Simulation summary

Q: What does DFT (PBEsol) give for CaMgC3 [Pmn21] (remark: doubtful: the cell and its end members may not have kept one structure)?
A: The energy of mixing from Mg2C3 and Ca2C3 in the Pnnm structure is 18.46 meV/atom.